DFT results

r²SCAN predicts that an ordered alloy with Sn substituting for 1 of 8 Al atoms in AlN (P63mc) (wurtzite structure, neutral Al7SnN8 supercell, space group Cm) (remark: good to about 1 Å³) has a volume change per Sn atom (from the pure host) of 11.7 Å³.